DFT results

r2SCAN molecular dynamics run on initially clean MgO(100) in which O is replaced by 2 Cl, 0.7 per square nanometre, recoil ejection of Cl from the surface, PKA: outermost Cl with 2 Cl–Mg bonds to the surface, E_PKA = 5.393 eV, direction: outward normal, cell: 1.41 nm², temperature: 0 K, one trajectory finished: peak restoring force on Cl = 1.30 eV/Å, height gained by the chlorine atom at the force maximum = 0.79 Å, emission angle with respect to the normal at the moment the chlorine escapes the surface = 1 deg, E_∥ of Cl as it clears the surface = 0.00 eV, E_kin of the slab at the instant the ejected Cl clears the surface = 0.13 eV, maximum atomic displacement in the slab as the Cl atom clears the surface = 0.25 Å